c-[C(CH2CH3)CHCH(O)CHCH]* + O* → c-[C(CHCH3)CHCH(O)CHCH]* + OH* on Ru(10-11) | harmonic transition-state theory on r2SCAN+rVV10//rev-vdW-DF2 (remark: the same calculation in rev-vdW-DF2 missed its lab check on barriers) | log10 of the forward rate constant in s⁻¹ (200 °C, per site at unit coverages) 0.5 | log10 of the forward rate constant in s⁻¹ (300 °C, per site at unit coverages) 2.6 | log10 of the forward rate constant in s⁻¹ (400 °C, per site at unit coverages) 4.1 | log10 of the backward rate constant in s⁻¹ (300 °C, per site at unit coverages) 1.2
CHCHCHC* → CCHCHC* + H* on C49 TiSi2(021) (Si-terminated, a < c < b setting) | harmonic transition-state theory on optB88-vdW//rev-vdW-DF2 (remark: the same calculation in rev-vdW-DF2 missed its lab check on barriers) | log10 of the forward rate constant in s⁻¹ (200 °C) 6.4 | log10 of the forward rate constant in s⁻¹ (300 °C) 7.5 | log10 of the forward rate constant in s⁻¹ (400 °C) 8.4 | log10 of the backward rate constant in s⁻¹ (300 °C, per site at unit coverages) 6.2
the reaction AlF2* → AlF* + F* on Mo(111) | harmonic transition-state theory on r2SCAN+rVV10//rev-vdW-DF2 (remark: the same calculation in rev-vdW-DF2 missed its lab check on barriers) | log10 of the forward rate constant in s⁻¹ (200 °C) 4.8 | log10 of the forward rate constant in s⁻¹ (300 °C) 6.4 | log10 of the forward rate constant in s⁻¹ (400 °C) 7.5 | log10 of the backward rate constant in s⁻¹ (300 °C, per site at unit coverages) 10.1
H2_ad → 2 H_ad on Rh(111) with a preadsorbed O layer of 11.9 atoms nm⁻², supercell area of 1.01 nm² | harmonic transition-state theory on RPBE//rev-vdW-DF2 (remark: the reactant is unbound in this method, so this means little) | log10 of the forward rate constant in s⁻¹ (200 °C) 11.2 | log10 of the forward rate constant in s⁻¹ (300 °C) 11.5 | log10 of the forward rate constant in s⁻¹ (400 °C) 11.7
dissociation of adsorbed CH3N into CH2N* and H* on Si-terminated NbSi2(10-12) | harmonic transition-state theory on optB88-vdW//rev-vdW-DF2 (remark: the same calculation in rev-vdW-DF2 missed its lab check on barriers; the surface itself rearranges) | log10 of the forward rate constant in s⁻¹ (200 °C) 4.2 | log10 of the forward rate constant in s⁻¹ (300 °C) 5.7 | log10 of the forward rate constant in s⁻¹ (400 °C) 6.8 | log10 of the backward rate constant in s⁻¹ (300 °C, per site at unit coverages) 7.1
SiCl4(a) → SiCl3(a) + Cl(a) on the Si-terminated (112) face of the tetragonal polymorph of WSi2 | harmonic transition-state theory on r2SCAN+rVV10//rev-vdW-DF2 (remark: the same calculation in rev-vdW-DF2 missed its lab check on barriers; the saddle is mainly another motion than the bond's breaking) | log10 of the forward rate constant in s⁻¹ (200 °C) 6.5 | log10 of the forward rate constant in s⁻¹ (300 °C) 7.5 | log10 of the forward rate constant in s⁻¹ (400 °C) 8.2 | log10 of the backward rate constant in s⁻¹ (300 °C, per site at unit coverages) -6.9 | log10 of the reaction probability per collision from the gas (300 °C) -4.9
the reaction CH3CH2C(O)CHCCHC* + O* → CH3CH2C(O)CHCCC* + OH* on Ir(211) | harmonic transition-state theory on RPBE//rev-vdW-DF2 | log10 of the forward rate constant in s⁻¹ (200 °C, per site at unit coverages) -5.6 | log10 of the forward rate constant in s⁻¹ (300 °C, per site at unit coverages) -2.1 | log10 of the forward rate constant in s⁻¹ (400 °C, per site at unit coverages) 0.3 | log10 of the backward rate constant in s⁻¹ (300 °C, per site at unit coverages) -0.5
SiHF3* → SiHF2* + F* on the Si-terminated (10-11) surface of hexagonal MoSi2 | harmonic transition-state theory on rev-vdW-DF2 (remark: this method missed its lab check on barriers) | log10 of the forward rate constant in s⁻¹ (200 °C) 1.5 | log10 of the forward rate constant in s⁻¹ (300 °C) 3.2 | log10 of the forward rate constant in s⁻¹ (400 °C) 4.4 | log10 of the reaction probability per collision from the gas (300 °C) -10.1
dissociation of adsorbed SiH3N(CH3)2 into SiH2N(CH3)2* and H* on Si-terminated CoSi2(111) | harmonic transition-state theory on RPBE//rev-vdW-DF2 (remark: the saddle is mainly another motion than the bond's breaking) | log10 of the forward rate constant in s⁻¹ (200 °C) 7.7 | log10 of the forward rate constant in s⁻¹ (300 °C) 8.5 | log10 of the forward rate constant in s⁻¹ (400 °C) 9.2 | log10 of the backward rate constant in s⁻¹ (300 °C, per site at unit coverages) -0.9 | log10 of the reaction probability per collision from the gas (300 °C) -10.9